DFT results

Y3Co2Ge4 (C2/m)
functional: r2SCAN meta-GGA
mean Bader effective charge QB of Y: 1.62 e
mean Bader effective charge QB of Co: -0.39 e
mean Bader effective charge QB of Ge: -1.02 e

Np2CmO6 (C2)
functional: r2SCAN+U
mean Bader effective charge QB of Np: 2.65 e
average Bader charge of Cm: 2.17 e
mean Bader effective charge QB of O: -1.24 e

Pd2Au3Zn (P-1)
functional: r2SCAN meta-GGA
mean Bader effective charge QB of Pd: -0.08 e
mean Bader effective charge QB of Au: -0.16 e
mean Bader effective charge QB of Zn: 0.64 e

RbC10 (Im-3)
functional: r2SCAN meta-GGA
mean Bader effective charge QB of Rb: 0.83 e
mean Bader effective charge QB of C: -0.08 e

Ba2GdMoO6 (C2/m)
functional: r2SCAN+U
mean Bader effective charge QB of Ba: 1.58 e
mean Bader effective charge QB of Gd: 2.10 e
mean Bader effective charge QB of Mo: 2.66 e
mean Bader effective charge QB of O: -1.32 e

Ca2CoNi3As4 (P-4m2)
functional: r2SCAN meta-GGA
mean Bader effective charge QB of Ca: 1.41 e
mean Bader effective charge QB of Co: 0.12 e
mean Bader effective charge QB of Ni: -0.15 e
mean Bader effective charge QB of As: -0.62 e

CuPtSe4 (C2/m)
functional: r2SCAN+rVV10
mean Bader effective charge QB of Cu: 0.49 e
mean Bader effective charge QB of Pt: 0.14 e
mean Bader effective charge QB of Se: -0.16 e

MgMn3(P2O7)2 (P2_1/c)
functional: r2SCAN+U
mean Bader effective charge QB of Mg: 1.81 e
mean Bader effective charge QB of Mn: 1.61 e
mean Bader effective charge QB of P: 3.88 e
mean Bader effective charge QB of O: -1.58 e

Sr3Ga3Si (C2/m)
functional: r2SCAN meta-GGA
mean Bader effective charge QB of Sr: 1.29 e
mean Bader effective charge QB of Ga: -0.95 e
mean Bader effective charge QB of Si: -1.02 e

Mn3Pt4Au (Pmmm)
functional: r2SCAN meta-GGA
mean Bader effective charge QB of Mn: 1.01 e
mean Bader effective charge QB of Pt: -0.69 e
mean Bader effective charge QB of Au: -0.27 e

ordered Ba0.5Sr0.5In3 (P-6m2)
functional: r2SCAN meta-GGA
mean Bader effective charge QB of Ba: 1.17 e
mean Bader effective charge QB of Sr: 1.36 e
mean Bader effective charge QB of In: -0.42 e

Ce3Y5N8 (R-3m)
functional: r2SCAN meta-GGA
mean Bader effective charge QB of Ce: 1.81 e
mean Bader effective charge QB of Y: 1.93 e
mean Bader effective charge QB of N: -1.88 e